According to r2SCAN, Tb5Ru2Te2 in Cmce, #64 has an incompressibility of 68 GPa.